| Compound | Space group | Case | Theory | Remark | Result |
|---|---|---|---|---|---|
| a single Pt adatom on 4H-SiC(0001), with one H on each top Si atom | - | - | r²SCAN+rVV10 | this method missed its lab check on metal adatoms; it has partly or wholly broken a bond of the surface | adsorption energy relative to the free atom (negative = bound) -4.277 eV |
| β-Ga2O3 | C2/m | C on O's site next to a vacancy of O, on the O site with 4 Ga neighbours at a mean 2.01 Å and the O site with 3 Ga neighbours at a mean 1.87 Å, net spin 0 μB at charge +2 and 1 μB at charge +1, in a metastable form at charge +1 | DD-r²SCAN | one charge is never the lowest (negative U) | E(2+/+) - E_VBM 4.20 eV; E_CBM - E(2+/+) 1.34 eV |